Calculated properties

monoclinic hafnium dioxide, Sc substitutional on Hf next to a Zr substitutional on Hf, charge +1, spin 1, about C1 symmetry, nucleus: Sc with 7 O at 2.11 to 2.21 Å, part of the defect, 2.16 Å from the atom with the most spin by hybrid DFT (HSE06) (remark: transition-metal guests' couplings missed their lab check) => scandium-45 isotropic hyperfine constant -11.9 MHz, ⁴⁵Sc dipolar hyperfine coupling constant T (A∥ = a_iso + 2T) 0.49 MHz